DFT results

We ran harmonic transition-state theory on r²SCAN+rVV10//rev-vdW-DF2 on the Ru(0001) surface reaction step RuF5(s) + AlH2(s) → RuF4(s) + AlH2F(s), with (s) denoting an adsorbed surface species (remark: the same calculation in rev-vdW-DF2 missed its lab check on barriers; further bonds break past the saddle) and found that its log10(k_f/s⁻¹) at 200 °C, per site at unit coverages is 11.1, its log10(k_f/s⁻¹) at 300 °C, per site at unit coverages is 11.3, its log10(k_f/s⁻¹) at 400 °C, per site at unit coverages is 11.4 and its log10 of the reverse rate constant in s⁻¹ at 300 °C, per site at unit coverages is -9.3.

We ran LAK on r²SCAN geometries on an O atom (neighbours Zn at 1.92 Å (which has 4 O), Zn at 2.08 Å (4 O), In at 2.14 Å (5 O), In at 2.15 Å (5 O); 3.33 Å from the defect) at an O vacancy (charge +2; the missing O was bonded to 3 In and 1 Zn; nearest metals Zn at 2.1 Å, In at 2.2 Å, In at 2.8 Å, In at 2.9 Å and Ga at 3.1 Å) in amorphous oxide with a metal composition of In:Ga:Zn = 2:1:1 (remark: such values missed their lab check; a learned potential made the glass; includes a lasting rearrangement of the glass) and found that its electric quadrupole coupling constant C_Q of the O-17 nucleus is 2.17 MHz and its EFG asymmetry parameter η is 0.61.

We ran r²SCAN+rVV10//rev-vdW-DF2 on NH2 adsorbed on Rh(111) already carrying 7.0 Cl adatoms per square nanometre (periodic surface cell of 1.01 square nanometres) (remark: the same calculation in rev-vdW-DF2 missed its lab check on clean surfaces; the slab's lower magnetic state isn't used) and found that its formation energy relative to NH3(g) and H2(g) is 0.08 eV and its adsorption energy difference from the bare surface (positive if weaker) is 0.66 eV.

We ran TASK on r²SCAN+rVV10 geometries on a shorted capacitor of polar (Pca21) Hf0.5Zr0.5O2 (001) between W(110) electrodes (8 cation planes thick, ordered alloy, bcc W strained to fit the film, abrupt single-domain model, polarization counted from cubic fluorite, with W in place of all the outermost cations and 1 O added for each outermost cation at its top interface, polarized toward the top interface) (remark: not checked against measurements) and found that its electric field in the film perpendicular to the interfaces (positive in the polarisation direction) is -0.5 MV/cm.

When ZrHg3 (Pm-3m) (r2SCAN-optimized geometry) is calculated with DFT (PBEsol) (remark: the lattice has imaginary phonons at 295 K in one or more functionals), the Fermi velocity averaged over the Fermi surface is 5.01 ×10⁵ m/s.

We ran PBEsol ΔSCF on r²SCAN+rVV10 geometries on a surface O atom (bonded to H and Si, and to Mo of the adsorbate; donating an H bond to O; 0.2 Å above the adsorbate-free surface's top heavy atom) beside intact adsorbed MoOCl4 on α-quartz SiO2(0001) with 9.7 geminal silanols per nm² (coverage 0.70 per nm²) (remark: its lab check passed, but had no case like this) and found that its O 1s core-electron binding energy (CEBE) from the adsorbate-free substrate's vacuum level on a scale anchored to one measured line is 538.57 eV and its ΔE_B(O 1s) relative to the substrate line is 0.59 eV.

When a free-standing Hf0.5Zr0.5O2 slab (parent phase: non-polar orthorhombic Pbcn, orientation: (100), cation layers: 8) (orientation given in the axes of a 4.9 × 5.7 × 5.2 Å cell, Hf planes alternating with Zr planes, both faces clean) is calculated with r²SCAN+rVV10 (remark: not checked against measurements), the effective coordination number (ECoN) of cation layer 1, counted from the surface (average of the two surfaces) is 4.7, the effective coordination number (ECoN) of cation layer 2, counted from the surface (average of the two surfaces) is 5.9, the effective coordination number (ECoN) of cation layer 3, counted from the surface (average of the two surfaces) is 5.85 and the effective coordination number (ECoN) of cation layer 4, counted from the surface (average of the two surfaces) is 5.8.

When the band of the symmetric C-H stretch of CH3 bonded to N (3 modes per cell) at the reacting site after the step Hf(NEtMe)4 → Hf(NEtMe)3* + NEtMe* on pristine (0001) face of beta-Si3N4 (slab model with a cell area of 1.5 nm²) is calculated with rev-vdW-DF2 (remark: not checked against measurements; the product may have lower forms), the IR intensity per cell with the field normal to the surface is 55 km/mol.

We ran DFT (LDA) on t-Hf0.5Zr0.5O2 (space group P42/nmc) with 3.12% Si on cation sites and 3.12% uncompensated V_O per O site (cell and ions relaxed to zero stress, single Zr16Hf15SiO62 SQS cell) (remark: not checked against measurements) and found that its orientationally averaged ε_∞ is 5.97.

We ran ωB97M-V//r²SCAN+rVV10 on atomic O adsorbed on amorphous Al2O3 with 7.2 F per nm² (adsorbate surface density 0.90 × 10¹⁸ m⁻²) (remark: not checked against measurements; one small patch, and a learned potential made the glass; the surface is metastable, as it has a lower form; a bond of the surface opens) and found that its adsorption energy, defined as E(adsorbate/surface) − E(surface) − E(free adsorbate) is -2.08 eV and its E(adsorbate/surface) − E(surface) − ½E(O2) is 0.60 eV.

When gaseous SiMe2(SiMe3) (name: dimethyl(trimethylsilyl)silicon) is calculated with CCSD(T)//ωB97X-D3(BJ) (remark: not checked against measurements), the IE_v is 6.93 eV, the adiabatic ionization energy is 6.14 eV, the E(neutral) − E(anion) with both at the neutral equilibrium geometry is 0.56 eV, the adiabatic EA is 1.19 eV and the VDE (anion) is 1.74 eV.

We ran r²SCAN+rVV10 on the reaction SnH4(g) → SnH3* + H* (dissociative adsorption) at neighbouring atoms of two dimers in one row (bare Si and bare Si) on otherwise hydrogen-terminated Si(001) 2x1 surface (2.36 nm² simulation cell) (remark: not checked against measurements) and found that its adsorption energy prior to reaction, negative for binding is -0.44 eV and its E(product) − E(separated reactants) is -2.79 eV.

We ran rev-vdW-DF2 on the dissociation step *CCCCC → *CCC + *C2 on the (321) facet of Mo (remark: not checked against measurements) and found that its reaction energy with each species adsorbed separately is -0.55 eV.

We ran r²SCAN on r²SCAN+rVV10 geometries on one Xe atom in organosilicate glass (SiCOH) with CH2 as a quarter of its bridges (modelled as Si32C16O48H32) (at one cell's bottleneck, in a ring of 12 Si, 3 C and 9 O atoms, centred 1.57 Å from the nearest atom of the undisturbed glass, closest contact Xe to H 2.62 Å) (remark: not checked against measurements; the glass is a bond-switching model) and found that its permeation energy barrier ΔE_perm (top of the easiest pathway through the glass, with the free gas as zero) is 1.21 eV and its diffusion activation energy E_D (maximum along the most favourable pathway through the glass, measured from the most stable site) is 1.33 eV.

We ran r²SCAN+rVV10 on the reaction O-GaMe2* + O → O-GaMe(CH2)* + OH (hydrogen abstraction by a radical; following O-H* + GaMe3 → O-GaMe2* + CH4; the grafted Ga is bonded to one O and one OH of the surface) on hydroxylated β-Ga2O3(010) with 5.8 terminal and 5.8 bridging OH/nm² (1.37 nm² simulation cell) (remark: not checked against measurements; a spin crossing wasn't calculated; its electronic state is in doubt) and found that its E_a,rev (from adsorbed products) is 0.74 eV and its energetic span of the reaction path, desorption included (largest rise from any state to a later one) is 0.70 eV.

When the reaction Mo(NtBu)2(NMe2)2 → Mo(NtBu)2(NMe2)* + NMe2* (Mo(NtBu)2(NMe2)2 = bis(tert-butylimido)bis(dimethylamido)molybdenum) at a full inhibitor layer of acetylacetone (enol) (bound by Hacac → C5H7O2* + ½ H2; 2.7 per nm²), less one molecule per cell, on bare W(110) (1.48 nm² cell) is calculated with r²SCAN+rVV10 (remark: not checked against measurements; its electronic state is in doubt), the transition-state energy relative to the separated reactants is 0.12 eV, the surface reaction barrier starting from the adsorbed state is 0.99 eV and the inhibitor-induced shift in transition-state energy (inhibited minus uninhibited surface, each at its best site) is 5.56 eV.

We ran r²SCAN+rVV10 with PBEsol's Born charges and ε∞ on Mg/Ta co-substituted anatase TiO2 with 2 Mg and 4 Ta on the Ti sublattice per 12 f.u. (lowest-energy config. found, stress = 0, SG P-1, ideal anatase axes, a ≤ b, single domain, const. strain, T = 0 K) (remark: this method missed its lab check) and found that its effective dielectric constant along the a axis over a ±1 MV/cm field range is 43.9, its induced dipole moment per unit volume along a at 1 MV/cm is 3.80 μC/cm² and its a-axis stored energy density U at 1 MV/cm is 1.88 J/cm³.

When an O dangling bond (backed by one Si) (charge -1; 3.6 Å into the amorphous SiO2 from the interface; nearest its centre are O at 0.0 Å, Si at 1.5 Å and O at 2.7 Å) in a stack of atomistic model 2 of SiO2 on the (110) surface of silicon is calculated with PBEsol on HSE06 geometries (remark: atoms' shifts narrowly missed their lab check; one small model of the interface), the initial-state contribution to the defect-induced O 1s binding-energy shift of an atom 0.0 Å from the defect's center is -3.89 eV, the initial-state contribution to the defect-induced Si 2p binding-energy shift of an atom 1.5 Å from the defect's center is -2.25 eV, the defect-induced ΔE_B(O 1s) (initial state, one atom 2.7 Å from the defect center, 3rd highest of 3 distinct values there) is -1.29 eV, the defect-induced initial-state O 1s binding-energy shift for one atom 2.7 Å from the defect center (2nd highest value among 3 site types at that distance) is -1.19 eV, the defect-induced O 1s core-level binding energy shift (initial-state approximation, single atom at 2.7 Å from the defect centre, highest-valued of 3 groups there) is -1.06 eV and the initial-state contribution to the defect-induced O 1s binding-energy shift of an atom 2.8 Å from the defect's center is -1.26 eV.

We ran DD-PBE0 on oxygen interstitial (O_i) in a-In-Ga-Zn-O with In:Ga:Zn = 1:3:2 (site of a peroxide dumbbell at defect charge 0, one O lying 1.92 Å from Ga and 2.12 Å from Zn, its partner 1.89 Å from Ga and 2.00 Å from Zn, Fermi level at E_C, half of one O2 molecule as reference) (remark: a learned potential made the glass; not checked against measurements, and a related check on crystals missed; a single hole may be bound too weakly; one site in one model) and found that its defect formation energy, q = -1 is -0.26 eV.

We ran HISS + transition-state theory with r²SCAN prefactors on interstitial H in amorphous In-Ga oxide (In:Ga = 1:1) (180-atom sample no. 3) (remark: a learned potential made the glass; the activation energy is too high, to judge by measurements; the highest saddle's energy is only estimated) and found that its activation energy E_a for diffusion of the defect with charge +1 between 100 and 400 °C is 1.40 eV and its log10 of the diffusion prefactor in cm²/s (charge +1, 100 to 400 °C) is -0.7.

We ran DFT (PBEsol) on zb-GaN:Mg,Hf with Mg on 8.33% and Hf on 8.33% of cation sites (cell and ions relaxed to zero stress, single Ga40Mg4Hf4N48 SQS cell) (remark: not checked against measurements) and found that its energy relative to the wurtzite-type (B4) structure is 15.1 meV per formula unit.

We ran harmonic transition-state theory on RPBE//rev-vdW-DF2 on the reaction HfNCl3* → HfNCl2* + Cl* on Hf/N-terminated HfN(100) (remark: the program warned about an electronic state) and found that its 200 °C forward rate constant, log10(k/s⁻¹) is 6.7, its 300 °C forward rate constant, log10(k/s⁻¹) is 7.7, its 400 °C forward rate constant, log10(k/s⁻¹) is 8.5 and its log10 of the reverse rate constant in s⁻¹ at 300 °C, per site at unit coverages is 8.6.

When the reaction Co(Me-amd)2* → Co(CH3NC(CH3)NCH2)(Me-amd)* + H* on Co/Si-terminated CoSi(100) (Me-amd: N,N'-dimethylacetamidinate) is calculated with harmonic transition-state theory on r²SCAN+rVV10//rev-vdW-DF2 (remark: the same calculation in rev-vdW-DF2 missed its lab check on barriers; the energy of spin polarization is rev-vdW-DF2's; may be bound too weakly, as this method favours another spin; the barrier may be too low, as DFT didn't follow the whole path; the slab's lower magnetic state isn't used), the 200 °C forward rate constant, log10(k/s⁻¹) is 6.8, the 300 °C forward rate constant, log10(k/s⁻¹) is 7.9, the 400 °C forward rate constant, log10(k/s⁻¹) is 8.6, the log10 of the reverse rate constant in s⁻¹ at 300 °C, per site at unit coverages is 8.2 and the log10 γ at 300 °C, γ = reaction probability per gas-surface collision is 0.0.

When an O atom (bonded to 1 In and 3 Zn at 1.94 to 2.20 Å) in amorphous oxide with a metal composition of In:Ga:Zn = 1:1:2 (defect-free, melt-quenched sample 1) is calculated with LAK on r²SCAN geometries (remark: such values missed their lab check; a learned potential made the glass; the sign means little, as η is near 1), the electric quadrupole coupling constant C_Q of the O-17 nucleus is -1.62 MHz.